Simulation summary

B2 VTc (110), 10.6 Å film by DFT (LDA) (remark: doubtful: it includes the strain energy of another functional's geometry) -> surface energy per unit area 3.35 J/m^2
YbAu₂Si₂ (100) [I4/mmm], 8.5 Å film by HSE03 (remark: doubtful: it includes the strain energy of another functional's geometry) -> surface energy per unit area 1.01 J/m^2
In₃Se₂S₂ (110) [C2/m], 11.1 Å film by DFT-HSE06 (remark: doubtful: it includes the strain energy of another functional's geometry) -> surface energy per unit area 0.34 J/m^2
Sc₃IrRh₂Sn₃ (101̄0) [P6̄2m], 6.4 Å film by TM (remark: doubtful: it includes the strain energy of another functional's geometry) -> surface energy per unit area 1.77 J/m^2